One impact of a neutral 50 eV Ar atom on mixed H/Cl-terminated Si(111) obtained by exchanging 5.2 H per nm² for Cl on the fully H-capped top Si atoms (normal incidence, aimed 0.1 Å from the highest Si atom, on a line passing 0.10 Å from an H 1.5 Å above the top and 0.10 Å from an Si at the top, slab at 0 K) was studied in PBEsol on r²SCAN geometries (remark: not checked against measurements; one trajectory, not a mean), where its residual energy change ΔE (relaxed slab and departed species at rest minus unperturbed slab and free projectile) equals 8.71 eV.
Within one-shot HSE06 on r²SCAN+rVV10 orbitals and geometries, a free-standing ZrO₂ slab (parent phase: antipolar orthorhombic Pbca, orientation: (100), cation layers: 6) (clean surfaces, biaxial strain ε = -3%, indices of the 10.1 × 5.3 × 5.1 Å bulk cell) (remark: not checked against measurements; it may have no barrier to the lower form; only metastable; the k-mesh can miss a band edge) is found to have an electron affinity χ referenced to the bulk CBM on the side with the higher vacuum level of 3.19 eV and an electron affinity χ of the lower-E_vac face, referenced to the bulk conduction band minimum of 3.16 eV.
The reaction WF5* → WF4* + F* (further dissociation; following WF6 → WF5* + F*; the grafted W is bonded to one Ge of the surface) on bare p(2×2) reconstruction of Ge(100), dimers buckled (surface cell area 1.28 nm²) was studied in r²SCAN+rVV10 (remark: not checked against measurements), where its activation barrier equals 0.60 eV and its barrier for the reverse reaction equals 0.36 eV.
The band of the O-H stretch of OH bonded to Hf (one mode per cell) at the reacting site before the step O-H* + InMe3 → O-InMe2* + CH4 on hydroxyl-terminated monoclinic HfO₂(-111) with 2.3 terminal and 2.3 bridged OH per nm² (1.3 nm² supercell) was studied in rev-vdW-DF2, where its ⟨d⟩ of the stretching bonds equals 0.972 Å.
A Ga atom (bonded to 4 N at 1.95 to 1.96 Å; 3.4 Å from the defect's centre; 4.2 Å into the Al0.25Ga0.75N from the interface at the Ga face (0001) of GaN) (the higher in binding energy of 2 such) at interstitial H (charge +1; 5.3 Å into the Al0.25Ga0.75N from the interface at the Ga face (0001) of GaN) in a stack of coherently strained Al₀.₂₅Ga₀.₇₅N on GaN(0001) was studied in HSE06 (remark: one small model of the interface; the alloy is an ordered stand-in), where its IAO atomic charge of gallium in the electronic ground state equals 0.86 e.
Within rev-vdW-DF2 on r²SCAN+rVV10 geometries, the reaction Ge-S + NH3 → Ge-NH2 + H-S of one molecule with one Ge-S bond in GeS₂ (amorphous) (3 typical bonds, averaged) (remark: the same calculation in r2SCAN+rVV10 missed its lab check on reaction energies; a learned potential made the glass) is found to have a net reaction energy E_rxn (reference: molecule in vacuum and empty glass matrix, negative values favorable) of 0.62 eV.
Within r²SCAN+rVV10//rev-vdW-DF2, CH₃C(CH₂)N* → CH₂C(CH₂)N* + H* on Al/Cu-terminated η2-CuAl(001) (axes b < c < a) (remark: not checked against measurements) is found to have a reaction energy E_rxn, non-interacting separate adsorbates of 0.16 eV.
Within B3LYP-D4/C-PCM with no outer waters, aqueous-phase [Sn(H₃SiO₄)₂(H₂O)₂] (seesaw, singlet, ligand bound by 2 O, protonated at O ×6; ligand, in any protonation state: silicate) is found to have a bond length r(O-H) at the H bearing the most positive charge of 0.972 Å, a ZPE of 382.4 kJ mol⁻¹ and a ligancy of Sn of 4.
a lone Mn adatom on 3% biaxially compressed Ir(111) was studied in transition-state theory on RPBE with r²SCAN+rVV10's prefactor (remark: not checked against measurements), where its per-path rate constant for hopping in the lowest-barrier direction at 25 °C equals 8.1e+09 s⁻¹, its per-path rate constant for hopping in the lowest-barrier direction at 100 °C equals 2.5e+10 s⁻¹ and its per-path rate constant for hopping in the lowest-barrier direction at 250 °C equals 9.2e+10 s⁻¹.
Within transition-state theory on RPBE//r²SCAN+rVV10, the reaction N2H4 → NHNH2* + H* (dissociative adsorption) on bare InAs(110) facet (surface cell area 1.57 nm²) (remark: r2SCAN+rVV10 missed its lab check on barriers) is found to have a log10(rate/s⁻¹) per free site from the gas at 1 Torr, 200 °C of -13.2, a log10(rate/s⁻¹) per free site from the gas at 1 Torr, 300 °C of -10.7, a log10(rate/s⁻¹) per free site from the gas at 1 Torr, 400 °C of -8.9, a log10 of the surface reaction rate constant in s⁻¹, starting from the adsorbed state, at 100 °C of -13.1, a log10 of the surface reaction rate constant in s⁻¹, starting from the adsorbed state, at 200 °C of -7.9 and a log10 of the surface reaction rate constant in s⁻¹, starting from the adsorbed state, at 300 °C of -4.4.
An O atom (in a molecule with no bond to the surface; bonded to C and Si; accepting an H bond from N; one of 3 alike) of intact adsorbed SiPh(OMe)3 on Si₃N₄(0001) (β phase, NH₂: 6.0 nm⁻², NH: 6.0 nm⁻²) (at a coverage of 0.67/nm²) was studied in PBEsol ΔSCF on r²SCAN+rVV10 geometries (remark: its lab check passed, but had no case like this), where its EB(O 1s) (adsorbate-free surface E_vac = 0, calibrated to one experimental line) equals 537.11 eV.
Within PBEsol on HSE06 geometries, Ag on Zn's site next to interstitial H in wurtzite ZnO [P63mc] (charge +1, spin 1/2, about Cs symmetry, nucleus: O with 4 Zn at 1.96 to 2.04 Å, 3.09 Å from the atom with the most spin) (remark: sensitive to the k-mesh) is found to have an isotropic part of the ¹⁷O hyperfine tensor of -12.7 MHz, an axial component of the ¹⁷O hyperfine tensor, (A∥ − A_iso)/2 of -2.02 MHz, a ¹⁷O quadrupolar coupling constant CQ of 0.55 MHz and a spin density integrated over the atom's Voronoi cell of 0.015 electrons.
Within HSE06, a N atom occupying an O lattice site neighboring a B atom occupying a Mg lattice site (N_O–B_Mg) in B1 magnesium oxide (charge -1, spin 1/2, about Cs symmetry, nucleus: O with 5 Mg at 1.97 to 2.08 Å, 2.4 Å from the atom with the most spin, mean of 2 alike) (remark: this charge is never the stable one) is found to have an integrated p spin density inside the atomic PAW sphere of 0.026 electrons.
Within r2SCAN, an O atom (bonded to 3 In and 1 Zn; 3.81 Å from the defect) at interstitial H (charge -1; as a hydroxyl; nearest metals In at 2.4 Å, In at 2.7 Å, In at 2.7 Å, In at 3.0 Å and Ga at 3.2 Å) in a-In–Ga–Zn–O with cation ratio In:Ga:Zn = 3:1:1 (remark: not checked against measurements; a learned potential made the glass; the structure isn't a minimum in HSE06; it may ionize in a larger cell; metals trap two of the electrons, and in HSE06 such forms are almost never as stable as charge +1; without the cell's charged background, about 0.2 eV higher per unit of positive charge; with the core hole its sign may differ) is found to have an initial-state contribution to the O 1s binding energy shift from the average over O atoms in the defect-free film of 0.34 eV and an initial-state oxygen 1s core-electron binding energy minus that of the same atom without the defect of -0.04 eV.
Zr at the Mo(110)/Ru(0001) coincidence interface (solute coverage 1 atom per 1.05 nm², 15:16 coincidence cell, 24.7° rotation, Ru strained 3% and 0.9%) was studied in RPBE (remark: the same calculation in r2SCAN missed its lab check; an idealized interface, with no sites tried inside the Ru), where its ΔW_sep per solute atom (Rice-Wang), solute on the Mo fracture surface, negative for embrittlement equals -0.54 eV.
Interstitial Ir in Nb [Im-3m] was studied in r2SCAN, where its Ir Bader charge equals -1.89 e, its magnetic moment on the Ir atom equals 0 Bohr magnetons, its Ω_rel equals 24.7 Å^3 and its d_min(Ir-Nb) equals 2.36 Å.
AlCl₃(ads) on (Al,Ni)-terminated NiAl(110) with CO(ads) already present at 8.5 nm⁻² (0.94 nm² surface supercell) was studied in RPBE//rev-vdW-DF2 (remark: the same calculation in rev-vdW-DF2 missed its lab check on clean surfaces; it binds differently on the clean surface), where its ΔE_ads relative to the clean surface (positive = weaker adsorption) equals 1.95 eV.
A surface Pd atom (bonded to 9 Pd, and to Al of the adsorbate; level with the adsorbate-free surface's top heavy atom; one of 3 alike) beside reacted AlEt3 (split into C2H5Al (on Pd) and 2 × C2H5 (on Pd)) on bare Pd(111) (coverage 0.95 per nm²) was studied in RPBE ΔSCF on r²SCAN+rVV10 geometries (remark: its lab check passed, but had no case like this; other products may be lower), where its Pd 3d5/2 binding energy (referenced to the Fermi level, calibrated to one measured line) equals 335.41 eV and its Pd 3d5/2 core-level shift with respect to the substrate line equals 0.32 eV.
Within LAK on r²SCAN geometries, a Ga atom (bonded to 5 O; 3.62 Å from the defect) at interstitial H (charge -1; as H on metal; nearest metals Ga at 1.7 Å, Ga at 1.8 Å, Ga at 2.6 Å, Ga at 2.9 Å and Ga at 3.2 Å) in a-Ga₂O₃ (remark: such values missed their lab check; a learned potential made the glass; usually not the lowest form at this charge) is found to have a quadrupole interaction constant C_Q of the ⁷¹Ga nucleus of 20.0 MHz.
Within transition-state theory with Eckart tunneling on PW6B95-D3(BJ)//ωB97X-D3(BJ), the gas-phase reaction of Rh(Me-amd)(CO) with CH₃CH₂I by oxidative addition to form Rh(Me-amd)(C₂H₅)I(CO) (Me-amd: N,N'-dimethylacetamidinate) (remark: the same calculation in ωB97M-V missed its lab check on rates; overstated, as the saddle lies below the reactants; may be far slower at low pressure; backside and radical paths weren't searched) is found to have a log10 k at 100 °C (high-pressure limit, k in cm³ molecule⁻¹ s⁻¹) of -10.5, a log10 k at 200 °C (high-pressure limit, k in cm³ molecule⁻¹ s⁻¹) of -11.7, a log10 k at 300 °C (high-pressure limit, k in cm³ molecule⁻¹ s⁻¹) of -12.4 and a log10 k at 400 °C (high-pressure limit, k in cm³ molecule⁻¹ s⁻¹) of -12.9.
An In atom (neighbours O at 2.12, 2.18, 2.19, 2.26, 2.31 and 2.46 Å; nearest metal In at 3.40 Å; 4.68 Å from the defect) at an O vacancy with one H 2.6 Å away (charge 0; as H on metal; the missing O was bonded to 3 In; the metals nearest to the vacant site are In at 2.0 Å, In at 2.1 Å, In at 2.3 Å, Zn at 3.3 Å and Zn at 3.3 Å) in amorphous In-Zn mixed oxide with a molar In-to-Zn ratio of 5:1 was studied in HSE06 on r²SCAN geometries (remark: a learned potential made the glass; it may ionize in a larger cell; this form is never the stable one in HSE06), where its s-like net spin within the atom's PAW radius equals 0.003 electrons, its p component of the local spin magnetization in the PAW sphere equals 0.001 electrons and its d-orbital spin population in the atom's PAW sphere equals 0.000 electrons.
Within r2SCAN, an Ag atom inserted into amorphous Zr₂Al₂O₇ (for q = 0, averaged over cells with only the lowest-energy site of each counted) (remark: a learned potential made the glass; charge or spin leaves the guest in some cells) is found to have a net Bader charge of Ag of 0.43 e and a net spin moment of 1 Bohr magnetons.
Within HSE06, La on Hf's site near the interface of monoclinic HfO2(001) on amorphous SiO2 (in monoclinic HfO₂, 0.9 Å from interface 2, at a 7-O coordinated site) (remark: one site in one model; involves a charge at which the stack's own anions bond to each other; this method missed its lab check; includes rebonding) is found to have a mass-weighted displacement ΔQ between charge states +1 and -1 of 10.7 amu^½ Å.
an extra Sn atom in amorphous Si2N2O (mean over cells' lowest sites) was studied in r²SCAN+rVV10 on r²SCAN geometries (remark: not checked against measurements; a learned potential made the glass; the guest binds to a flaw of the glass in some cells), where its transition level ε(+2/0) measured from the VBM equals 1.14 eV.
Within DD-PBE0 on HSE06 geometries, F on C's site next to Sc on Si's site in 4H-SiC [P63mc] (4H polytype, charge +1, spin 1/2, on the hexagonal site of C and the quasi-cubic site of Si, about Cs symmetry, nucleus: Si with 3 C at 1.85 to 1.86 Å, with the most spin) is found to have a spin density integrated over the atom's Voronoi cell of 0.419 electrons.
A Zr atom occupying an Al lattice site (Zr_Al) in alpha-alumina (total magnetic moment 0 μB for q = +1 and 1 μB for q = 0) was studied in DD-r²SCAN + one-dimensional multiphonon theory with HSE06 coupling (remark: the carrier changes its orbital on the way; from an extrapolated curve; other routes probably dominate; depends on where the coupling is taken; such values missed their lab check badly, and real capture can be far faster), where its direct multiphonon electron capture cross-section at 300 K, charge state +1 equals 1.8e-18 cm².
MoO₂F₂* → MoOF₂* + O* on Mo(110) already carrying 10.7 × 10¹⁴ Si adatoms/cm² (1.12 nm² surface supercell) was studied in harmonic transition-state theory on rev-vdW-DF2 (remark: this method missed its lab check on clean surfaces' barriers; the barrier may be too high, as the path starts above the reactants' lowest state; may be too fast, as any rise to the separated fragments isn't counted), where its log10 γ at 300 °C, γ = reaction probability per gas-surface collision equals 0.0.
Within LAK on r²SCAN geometries, an In atom (bonded to 5 O at 2.09 to 2.36 Å) in amorphous In-Ga-Zn oxide (In:Ga:Zn = 5:1:6) (defect-free, quenched sample 6) (remark: such values missed their lab check, which had only other elements; a learned potential made the glass) is found to have a ¹¹⁵In quadrupolar coupling constant C_Q of -187 MHz.
the elementary step Al(CH₃CH(CH₂)CH₃)(Cp)* → Al(Cp)* + CH₃CH(CH₂)CH₃* on the Al/Rh termination of RhAl(110) was studied in harmonic transition-state theory on r²SCAN+rVV10//rev-vdW-DF2 (remark: the same calculation in rev-vdW-DF2 missed its lab check on barriers; an adsorbate's ring lies on the surface, and has nearly left its metal), where its 200 °C forward rate constant, log10(k/s⁻¹) equals 1.6, its 300 °C forward rate constant, log10(k/s⁻¹) equals 3.8 and its 400 °C forward rate constant, log10(k/s⁻¹) equals 5.3.
thermal ALD of Ru on Ru(10-15) using Ru(cymene)(chd) followed by O₂ and then H₂ (doses: 10 Pa for 2 s then 100 Pa for 10 s then 100 Pa for 10 s, with 5 s purges, chd: 1,3-cyclohexadiene, cymene: p-cymene) was studied in a mean-field microkinetic model on RPBE//rev-vdW-DF2 (worse than guessing on published processes) (remark: this model missed its lab check; every site acts as a step edge in the model; the precursor already loosens a ligand as it lands; the model has no sink for the precursor's carbon, so any that stays limits growth; no sign that the precursor is stable), where its upper edge of the ALD window within the scanned range of 50 to 400 °C equals 100 °C.
Within PBE0-D3(BJ) on r²SCAN+rVV10 geometries, the reaction Nb-O + CH3OH → Nb-OCH3 + H-O of one molecule with one Nb-O bond in Nb₂O₅ (amorphous) (one site picked for a low-lying product, d(Nb–O) = 1.8 Å, ∠Nb–O–Nb = 142°, attacked Nb bound to 5 O, leaving O to 2 Nb) (remark: a learned potential made the glass) is found to have a calculated E_LUMO − E_HOMO at Γ for the starting cell without the molecule of 5.09 eV and a calculated Eg (supercell, Γ, pre-reaction complex) of 4.90 eV.
Within r²SCAN+rVV10, Ca/W co-doped tetragonal ZrO₂ (P42/nmc) with 3.12% Ca and 3.12% W on the cation sites (cell and ions relaxed to zero stress, single Zr₃₀CaWO₆₄ SQS cell) is found to have a mean Bader net atomic charge on calcium of 1.59 e, a mean Bader net atomic charge on zirconium of 2.70 e, a mean Bader net atomic charge on tungsten of 3.08 e and a mean Bader net atomic charge on oxygen of -1.34 e.